Calculated properties

| Formula | Space group | Functional | Density of states within about 0.2 eV of the Fermi energy [states/eV per atom] |
|---|---|---|---|
| CdInSr | C2/m | AM05 | 0.470 |